DFT results

We ran LAK on r²SCAN geometries on an In atom (neighbours O at 2.07, 2.09, 2.22, 2.32, 2.35 and 2.39 Å; nearest metal Ga at 2.91 Å; 3.73 Å from the defect) at interstitial H (charge 0; as H on metal; nearest metals Zn at 1.8 Å, Zn at 1.8 Å, Zn at 3.4 Å, Zn at 3.4 Å and Ga at 3.5 Å) in amorphous InGaZnO4 of low density (5.53 g/cm³) (remark: a learned potential made the glass; this form is never the stable one in HSE06) and found that its net s spin on the atom (in its PAW sphere) is -0.001 electrons, its net p spin on the atom (in its PAW sphere) is -0.001 electrons and its net d spin on the atom (in its PAW sphere) is 0.000 electrons.
We ran HSE06 on r²SCAN geometries on an In atom (neighbours O at 2.13, 2.19, 2.22, 2.22, 2.39 and 2.53 Å; nearest metal Zn at 2.92 Å; 4.74 Å from the defect) at interstitial H (charge 0; as H on metal; nearest metals Zn at 1.7 Å, Ga at 2.0 Å, In at 2.9 Å, In at 3.0 Å and Ga at 3.2 Å) in amorphous In-Ga-Zn oxide (In:Ga:Zn = 2:1:2) (remark: a learned potential made the glass; the structure isn't a minimum in HSE06; this form is never the stable one in HSE06) and found that its net s spin on the atom (in its PAW sphere) is -0.002 electrons, its net p spin on the atom (in its PAW sphere) is 0.000 electrons and its net d spin on the atom (in its PAW sphere) is 0.001 electrons.
When a Zn atom (neighbours O at 1.82, 1.97 and 1.99 Å; nearest metal Zn at 2.78 Å; 2.02 Å from the defect) at an O vacancy (charge +1; the missing O was bonded to 1 Ga and 2 Zn; nearest metals Ga at 1.8 Å, Zn at 2.0 Å, Zn at 2.3 Å, Ga at 3.2 Å and Ga at 3.5 Å) in amorphous indium gallium zinc oxide with an atomic ratio of In:Ga:Zn = 1:4:1 is calculated with HSE06 on r²SCAN geometries (remark: a learned potential made the glass; this form is never the stable one in HSE06), the net s spin on the atom (in its PAW sphere) is 0.013 electrons, the net p spin on the atom (in its PAW sphere) is 0.018 electrons and the net d spin on the atom (in its PAW sphere) is 0.012 electrons.
When an O atom (neighbours Ga at 1.82 Å (which has 4 O), Ga at 1.86 Å (3 O), Zn at 2.00 Å (4 O); 2.72 Å from the defect) at an O vacancy (charge +1; the missing O was bonded to 2 Ga and 1 Zn; nearest metals Ga at 1.9 Å, Zn at 2.3 Å, Ga at 2.4 Å, Ga at 2.9 Å and Ga at 3.3 Å) in amorphous Ga-Zn mixed oxide with a molar Ga-to-Zn ratio of 2:1 is calculated with r2SCAN (remark: a learned potential made the glass; this form is never the stable one in HSE06), the net s spin on the atom (in its PAW sphere) is 0.008 electrons and the net p spin on the atom (in its PAW sphere) is 0.063 electrons.
We ran r2SCAN on a Zn atom (neighbours O at 1.93, 2.07, 2.10 and 2.20 Å; nearest metal Ga at 2.86 Å; 1.91 Å from the defect) at an O vacancy (charge +1; the missing O was bonded to 2 Ga and 1 Zn; nearest metals Ga at 1.7 Å, Zn at 1.9 Å, Zn at 2.5 Å, Ga at 3.2 Å and Zn at 3.6 Å) in amorphous Ga-Zn mixed oxide with a molar Ga-to-Zn ratio of 1:2 (remark: a learned potential made the glass; this form is never the stable one in HSE06) and found that its net s spin on the atom (in its PAW sphere) is 0.021 electrons, its net p spin on the atom (in its PAW sphere) is 0.029 electrons and its net d spin on the atom (in its PAW sphere) is 0.017 electrons.
We ran r2SCAN on a Zn atom (neighbours O at 1.93, 1.95, 1.95 and 2.12 Å; H at 1.96 Å; nearest metal Zn at 2.98 Å; 1.96 Å from the defect) at interstitial H (charge 0; as H on metal; nearest metals Zn at 1.7 Å, Zn at 2.0 Å, Ga at 2.6 Å, Ga at 3.3 Å and In at 3.3 Å) in amorphous In-Ga-Zn oxide (In:Ga:Zn = 1:1:2) (remark: a learned potential made the glass; the structure isn't a minimum in HSE06; this form is never the stable one in HSE06) and found that its net s spin on the atom (in its PAW sphere) is -0.008 electrons, its net p spin on the atom (in its PAW sphere) is -0.005 electrons and its net d spin on the atom (in its PAW sphere) is 0.039 electrons.
We ran HSE06 on r²SCAN geometries on a Ga atom (neighbours O at 1.83, 1.91 and 2.01 Å; nearest metal Ga at 2.72 Å; 1.63 Å from the defect) with the most spin in its sphere at an O vacancy (charge +1; the missing O was bonded to 2 Ga and 1 Zn; nearest metals Ga at 1.6 Å, Ga at 1.8 Å, Zn at 2.5 Å, Ga at 3.0 Å and Zn at 3.3 Å) in amorphous Ga-Zn oxide (Ga:Zn = 1:1) (remark: a learned potential made the glass; this form is never the stable one in HSE06) and found that its net s spin on the atom (in its PAW sphere) is 0.114 electrons, its net p spin on the atom (in its PAW sphere) is 0.096 electrons and its net d spin on the atom (in its PAW sphere) is 0.010 electrons.
We ran r2SCAN on an In atom (neighbours O at 2.06, 2.13, 2.19, 2.26 and 2.34 Å; nearest metal In at 3.04 Å; 2.49 Å from the defect) at an O vacancy (charge +1; the missing O was bonded to 4 In; nearest metals In at 1.9 Å, In at 2.3 Å, In at 2.5 Å, In at 2.7 Å and In at 3.6 Å) in amorphous indium gallium zinc oxide with an atomic ratio of In:Ga:Zn = 2:1:1 (remark: a learned potential made the glass; this form is never the stable one in HSE06) and found that its net s spin on the atom (in its PAW sphere) is 0.006 electrons, its net p spin on the atom (in its PAW sphere) is 0.005 electrons and its net d spin on the atom (in its PAW sphere) is 0.003 electrons.
When a Zn atom (neighbours O at 1.93, 1.95, 1.98 and 2.16 Å; nearest metal Ga at 2.76 Å; 4.8 Å from the defect) at an O vacancy (charge +1; the missing O was bonded to 2 Ga and 2 Zn; nearest metals Ga at 1.8 Å, Zn at 2.2 Å, Zn at 2.4 Å, Ga at 3.0 Å and Zn at 3.1 Å) in amorphous In-Ga-Zn oxide (In:Ga:Zn = 1:3:6) is calculated with HSE06 on r²SCAN geometries (remark: a learned potential made the glass; it may ionize in a larger cell; this form is never the stable one in HSE06), the net s spin on the atom (in its PAW sphere) is 0.007 electrons, the net p spin on the atom (in its PAW sphere) is 0.005 electrons and the net d spin on the atom (in its PAW sphere) is 0.002 electrons.
When an In atom (neighbours O at 2.16, 2.18, 2.19, 2.21, 2.29 and 2.36 Å; nearest metal In at 3.32 Å; 5.32 Å from the defect) at an O vacancy (charge +1; the missing O was bonded to 1 In and 2 Zn; nearest metals In at 2.0 Å, Zn at 2.1 Å, Zn at 2.2 Å, In at 3.3 Å and Ga at 3.5 Å) in amorphous In-Ga-Zn oxide (In:Ga:Zn = 3:1:2) is calculated with HSE06 on r²SCAN geometries (remark: a learned potential made the glass; this form is never the stable one in HSE06), the net s spin on the atom (in its PAW sphere) is 0.002 electrons, the net p spin on the atom (in its PAW sphere) is 0.000 electrons and the net d spin on the atom (in its PAW sphere) is 0.000 electrons.
When a Ga atom (neighbours O at 1.84, 1.86, 1.87 and 1.89 Å; nearest metal Ga at 3.00 Å; 4.53 Å from the defect) at an O vacancy holding one H (charge 0; as H on metal; the missing O was bonded to 3 Ga; nearest metals Ga at 1.7 Å, Ga at 2.2 Å, Ga at 2.4 Å, Ga at 3.1 Å and Zn at 3.5 Å) in amorphous Ga-Zn mixed oxide with a molar Ga-to-Zn ratio of 5:1 is calculated with r2SCAN (remark: a learned potential made the glass; this form is never the stable one in HSE06), the net s spin on the atom (in its PAW sphere) is 0.005 electrons, the net p spin on the atom (in its PAW sphere) is 0.004 electrons and the net d spin on the atom (in its PAW sphere) is 0.001 electrons.
When a Zn atom (neighbours O at 1.96, 1.96, 1.99 and 2.07 Å; nearest metal Ga at 3.00 Å; 4.67 Å from the defect) at an O vacancy (charge +1; the missing O was bonded to 1 In and 2 Ga; nearest metals Ga at 1.8 Å, Ga at 2.3 Å, In at 3.3 Å, In at 3.3 Å and Ga at 3.5 Å) in amorphous indium gallium zinc oxide with an atomic ratio of In:Ga:Zn = 1:2:1 is calculated with r2SCAN (remark: a learned potential made the glass; this form is never the stable one in HSE06), the net s spin on the atom (in its PAW sphere) is 0.005 electrons, the net p spin on the atom (in its PAW sphere) is 0.003 electrons and the net d spin on the atom (in its PAW sphere) is 0.001 electrons.